{"compound": "monoclinic CoC2N2SeS", "space_group": "Cm, no. 8", "method": "r²SCAN+rVV10", "average nearest-neighbor distance at the 2-coordinate Co site [Å]": 1.967}